{"compound": "non-crystalline InGaZnO4", "system": "O atom (bonded to 2 In, 1 Ga and 1 Zn; 3.11 Å from the defect) at an O vacancy (charge 0; the missing O was bonded to 3 In and 1 Ga; nearest metals Ga at 1.8 Å, In at 2.0 Å, In at 2.3 Å, In at 2.6 Å and Ga at 3.6 Å)", "method": "DFT-r2SCAN", "remark": "such values missed their lab check; a learned potential made the glass; it may ionize in a larger cell", "NQCC C_Q for ¹⁷O [MHz]": -0.93, "asymmetry ηQ of the quadrupole coupling tensor": 0.83}